Simulation summary

* HfCuTlTe3 [Cmmm]: r²SCAN+rVV10 E_form -0.60 eV/atom
* EuB2OF6 [P1]: r2SCAN E_form -3.32 eV/atom